Simulation summary

Q: What does r2SCAN+rVV10 with PBEsol's Born charges and ε∞ give for perovskite SrTiO3 with 2 N for O and 1 O vacancy in 4 formula units (lowest arrangement found, stress-free, space group P1, pseudocubic axes a ≤ b ≤ c, single domain at 0 K and fixed strain) (remark: this method missed its lab check; the cell is polar, so this may be a frozen ferroelectric's response; omits the quantum motion that keeps real SrTiO3 non-polar)?
A: The large-signal permittivity along c over ±1 MV/cm is 78.0, the polarization change ΔP from 0 to 1 MV/cm along the stiffer of the ±c directions is 5.55 μC/cm², the charged energy density at 1 MV/cm along c, in the less polarisable sense is 2.57 J/cm³, the polarization change ΔP from 0 to 1 MV/cm along the softer of the ±c directions is 8.08 μC/cm² and the ESD at 1 MV/cm (along c, softer polarity) is 4.04 J/cm³.

Q: What does r2SCAN+rVV10 + transition-state theory with a kT/h prefactor give for non-defect Si–Si bond near the interface of Si(001) covered by SiO2 (0.2 Å into the amorphous SiO2 from interface 2, total charge 0, reaction: Si-Si + HF → Si-F + H-Si) (remark: one path at one site in one model; not checked against measurements)?
A: The base-10 logarithm of the zero-point-corrected forward rate in s⁻¹ at 125 °C is 3.9, the base-10 logarithm of the zero-point-corrected forward rate in s⁻¹ at 400 °C is 7.8, the log10 k_−1 (k_−1 in s⁻¹, reverse step, ZPE-corrected) at 125 °C is -12.6 and the log10 k_−1 (k_−1 in s⁻¹, reverse step, ZPE-corrected) at 400 °C is -1.9.